Calculated properties

r²SCAN run on Ga2AlP3 in I-4m2 finished: elastic stiffness constant C13 = 62.79 GPa, elastic stiffness constant C33 = 140.3 GPa, elastic stiffness constant C44 = 70.36 GPa, Voigt-Reuss-Hill Poisson ratio ν_VRH = 0.241, Vickers hardness predicted by an empirical model = 8.383 GPa, longitudinal wave speed c_L in a polycrystal = 6.795 km/s
PBEsol+D3(BJ) run on AsAlO3 in R3m finished: elastic stiffness constant C13 = 34.42 GPa, elastic stiffness constant C33 = 194.0 GPa, elastic stiffness constant C44 = 40.63 GPa, Voigt-Reuss-Hill Poisson ratio ν_VRH = 0.280, longitudinal wave speed c_L in a polycrystal = 6.644 km/s, polycrystalline shear wave velocity = 3.672 km/s
GGA-PBE run on MgHgZn2S4 in P3m1 finished: elastic stiffness constant C13 = 39.43 GPa, elastic stiffness constant C33 = 114.0 GPa, elastic stiffness constant C44 = 18.54 GPa, Voigt-Reuss-Hill Poisson ratio ν_VRH = 0.333, longitudinal wave speed c_L in a polycrystal = 4.491 km/s, polycrystalline shear wave velocity = 2.248 km/s
LDA run on ScGaAlN3 in P3m1 finished: elastic stiffness constant C13 = 104.2 GPa, elastic stiffness constant C33 = 530.2 GPa, elastic stiffness constant C44 = 127.8 GPa, Voigt-Reuss-Hill Poisson ratio ν_VRH = 0.243, longitudinal wave speed c_L in a polycrystal = 9.142 km/s, polycrystalline shear wave velocity = 5.324 km/s
GFN1-xTB (tight binding) run on 2H-WS2 in P63/mmc finished: elastic stiffness constant C13 = 15.21 GPa, elastic stiffness constant C33 = 82.01 GPa, elastic stiffness constant C44 = 12.43 GPa, Voigt-Reuss-Hill Poisson ratio ν_VRH = 0.256
GGA-PBEsol run on tungsten monophosphide (WP) in No. 187 finished: elastic stiffness constant C13 = 187.1 GPa, elastic stiffness constant C33 = 549.2 GPa, elastic stiffness constant C44 = 190.7 GPa, Voigt-Reuss-Hill Poisson ratio ν_VRH = 0.254, longitudinal wave speed c_L in a polycrystal = 6.085 km/s, polycrystalline shear wave velocity = 3.493 km/s
r2SCAN+rVV10 run on MoWO4 in No. 187 finished: elastic stiffness constant C13 = 13.38 GPa, elastic stiffness constant C33 = 63.09 GPa, elastic stiffness constant C44 = 13.70 GPa, Voigt-Reuss-Hill Poisson ratio ν_VRH = 0.264
r2SCAN+D4 run on K3SI in R3 finished: elastic stiffness constant C13 = 9.79 GPa, elastic stiffness constant C33 = 15.80 GPa, elastic stiffness constant C44 = 8.29 GPa, Voigt-Reuss-Hill Poisson ratio ν_VRH = 0.305, longitudinal wave speed c_L in a polycrystal = 3.003 km/s, polycrystalline shear wave velocity = 1.592 km/s
LDA run on In2SeS in No. 160 finished: elastic stiffness constant C13 = 16.61 GPa, elastic stiffness constant C33 = 36.68 GPa, elastic stiffness constant C44 = 10.97 GPa
GGA-PBEsol run on diindium pentatelluride (In2Te5) in No. 87 finished: elastic stiffness constant C13 = 8.41 GPa, elastic stiffness constant C33 = 53.81 GPa, elastic stiffness constant C44 = 12.15 GPa, Voigt-Reuss-Hill Poisson ratio ν_VRH = 0.193, longitudinal wave speed c_L in a polycrystal = 2.544 km/s, polycrystalline shear wave velocity = 1.569 km/s
PBE+D3(BJ) run on titanium disulphide (TiS2) in No. 164 finished: elastic stiffness constant C13 = 12.95 GPa, elastic stiffness constant C33 = 63.98 GPa, elastic stiffness constant C44 = 22.20 GPa, Voigt-Reuss-Hill Poisson ratio ν_VRH = 0.195
GGA-PBE run on Ga5P3As2 in No. 160 finished: elastic stiffness constant C13 = 31.08 GPa, elastic stiffness constant C33 = 149.9 GPa, elastic stiffness constant C44 = 41.38 GPa, Voigt-Reuss-Hill Poisson ratio ν_VRH = 0.228, Vickers hardness predicted by an empirical model = 7.033 GPa, longitudinal wave speed c_L in a polycrystal = 5.438 km/s
GGA-PBE run on RuNbPb2O6 in No. 123 finished: elastic stiffness constant C13 = 99.17 GPa, elastic stiffness constant C33 = 318.3 GPa, elastic stiffness constant C44 = 44.02 GPa, largest local magnetic moment (spin contribution) = 0.661 Bohr magnetons
WC run on Ga5PAs4 in No. 82 finished: elastic stiffness constant C13 = 53.97 GPa, elastic stiffness constant C33 = 114.3 GPa, elastic stiffness constant C44 = 55.25 GPa, Voigt-Reuss-Hill Poisson ratio ν_VRH = 0.255, Vickers hardness predicted by an empirical model = 6.542 GPa, longitudinal wave speed c_L in a polycrystal = 5.128 km/s
GGA-PBE run on HgMnBa2S4 in No. 123 finished: elastic stiffness constant C13 = 8.54 GPa, elastic stiffness constant C33 = 48.05 GPa, elastic stiffness constant C44 = 3.23 GPa, largest local magnetic moment (spin contribution) = 3.656 Bohr magnetons
GGA-PBE run on bct elemental tin in No. 139 finished: elastic stiffness constant C13 = 44.42 GPa, elastic stiffness constant C33 = 45.84 GPa, elastic stiffness constant C44 = 19.91 GPa, Voigt-Reuss-Hill Poisson ratio ν_VRH = 0.420; vs observed: Sn (I41/amd): Poisson's ratio = 0.34 (polycrystal, rolled)
GGA-PBEsol run on TiSiC2 in No. 156 finished: elastic stiffness constant C13 = 135.9 GPa, elastic stiffness constant C33 = 192.2 GPa, elastic stiffness constant C44 = 70.88 GPa
GGA-PBEsol run on Ca3SeTe2 in P-6m2 finished: elastic stiffness constant C13 = 23.94 GPa, elastic stiffness constant C33 = 92.23 GPa, elastic stiffness constant C44 = 25.05 GPa
RPBE run on Zn2SeTe in No. 156 finished: elastic stiffness constant C13 = 22.06 GPa, elastic stiffness constant C33 = 87.93 GPa, elastic stiffness constant C44 = 19.08 GPa, Voigt-Reuss-Hill Poisson ratio ν_VRH = 0.277, longitudinal wave speed c_L in a polycrystal = 3.792 km/s, polycrystalline shear wave velocity = 2.107 km/s
GGA-PBEsol run on SnSi5C6 in No. 157 finished: elastic stiffness constant C13 = 60.44 GPa, elastic stiffness constant C33 = 497.5 GPa, elastic stiffness constant C44 = 132.3 GPa, Voigt-Reuss-Hill Poisson ratio ν_VRH = 0.188, Vickers hardness predicted by an empirical model = 24.44 GPa, longitudinal wave speed c_L in a polycrystal = 10.12 km/s
GGA-PBE run on Zn3Mg2Se2Te3 in No. 160 finished: elastic stiffness constant C13 = 25.69 GPa, elastic stiffness constant C33 = 79.83 GPa, elastic stiffness constant C44 = 16.36 GPa, Voigt-Reuss-Hill Poisson ratio ν_VRH = 0.307, longitudinal wave speed c_L in a polycrystal = 3.874 km/s, polycrystalline shear wave velocity = 2.046 km/s
r²SCAN run on Sc4YN5 in No. 87 finished: elastic stiffness constant C13 = 103.5 GPa, elastic stiffness constant C33 = 386.0 GPa, elastic stiffness constant C44 = 162.1 GPa, Voigt-Reuss-Hill Poisson ratio ν_VRH = 0.193, longitudinal wave speed c_L in a polycrystal = 9.327 km/s, polycrystalline shear wave velocity = 5.753 km/s
r2SCAN+rVV10 run on ReSTe in No. 160 finished: elastic stiffness constant C13 = 28.17 GPa, elastic stiffness constant C33 = 51.08 GPa, elastic stiffness constant C44 = 7.25 GPa, Voigt-Reuss-Hill Poisson ratio ν_VRH = 0.314
r²SCAN run on BeZnSeTe in No. 156 finished: elastic stiffness constant C13 = 28.71 GPa, elastic stiffness constant C33 = 139.5 GPa, elastic stiffness constant C44 = 28.86 GPa, Voigt-Reuss-Hill Poisson ratio ν_VRH = 0.259, longitudinal wave speed c_L in a polycrystal = 4.600 km/s, polycrystalline shear wave velocity = 2.622 km/s